First-principles data

- trigonal MgZn$_{2}$O$_{3}$ [P3m1]: DFT (LDA) electron band mass 0.24 m₀
- FeMn2CSn [P4/mmm], +3% uniaxial strain along [100]: DFT (r2SCAN) magnetic moment per atom 1.50 Bohr magnetons per atom
- hexagonal GeC [P6$_{3}$/mmc], at 0.5 GPa: GFN1-xTB (tight binding) (remark: doubtful: it relaxed to a cell whose proportions differ from the given one's by over 8%; without LO-TO splitting) highest-frequency Γ mode without LO–TO splitting 813 cm-1
- orthorhombic PAsO$_{4}$ [Pnma], -0.8% biaxial strain parallel to (001): PBE+rVV10L (remark: doubtful) electron band mass 1.17 m₀
- hexagonal AuCuSn$_{2}$ [P$\bar{6}$m2]: DFT (LDA) density of states N(E) averaged over approximately E$_{F}$ ± 0.2 eV 0.361 states/eV per atom
- 4H-ZnS, starting from P63mc structure 2: DFT (PBEsol) calculated energy gap 2.12 eV; vs expt.: band gap 3.85 eV (4H)
- orthorhombic Pb$_{4}$SSe$_{3}$ [Pmm2], initialized in orthorhombic Pmm2: MS2 (remark: doubtful) electron band mass 0.15 m₀
- CaCu5-type LaCu$_{5}$: DFT (PBE) volume 16.1 Å³/atom